Simulation summary

* clean Si(111)-2×2 with adatoms, band of the symmetric P-H stretch of PH2 bonded to Si (one mode per cell) at the reacting site after the step PH3(g) → PH2* + H* (at an adatom and the nearest rest atom (bare Si and bare Si)), cell covering 1.5 square nanometres: r2SCAN+rVV10 (remark: the product may have lower forms) ω_harm 2350 1/cm, anharmonic vibrational frequency in the Morse approximation 2258 1/cm, ν̃_harm with H replaced by ²H 1685 1/cm
* amorphous SiO₂ surface carrying 4.1 × 10¹⁴ OH/cm², band of the antisymmetric Si-O stretch of O bonded to two Si (mixed with the rock of CH3 bonded to N; one mode per cell) at the reacting site after the step O-H* + SiMe3(NMe2) → O-SiMe2(NMe2)* + CH4, cell covering 1.5 square nanometres: PBEsol (remark: such values missed their lab check in r2SCAN+rVV10; one small patch, and a learned potential made the glass; the product may have lower forms) ω_harm 1091 1/cm
* beta-Si₃N₄ (P6₃/m), C incorporated on the Si sublattice (C_{Si}), charge 0, Cs symmetry, local vibrational mode: the 2nd highest of 3, in a phonon gap: PBEsol at r2SCAN's lattice (remark: its lab check passed, but had no case like this; may lie within the host's longitudinal optical band) harmonic vibrational wavenumber 758 1/cm
* monoclinic HfO₂ (P2₁/c), C-Si pair (C_{O}–Si_{Hf}), charge -2, at a 4-fold site of O, C1 symmetry, local vibrational mode: the 2nd highest of 2, shared by the defect's Si and C: PBEsol at r2SCAN's lattice (remark: its lab check passed, but had no case like this; may lie within the host's longitudinal optical band) harmonic vibrational wavenumber 834 1/cm